Calculated properties

With derived from a search for surface states (r²SCAN), we obtain for Zn2Sn2AsP3 (C2) (remark: may differ on a face or cut of like energy) a semilocal E<sub>g</sub>(surface)/E<sub>g</sub>(bulk) of 71 %. With derived from a search for surface states (r²SCAN), we obtain for LiNbO3-type zinc metatitanate (R3c, rhombohedral) (remark: a learned potential puts a cut that couldn't be used 0.18 J/m² lower) a semilocal E<sub>g</sub>(surface)/E<sub>g</sub>(bulk) of 85 %.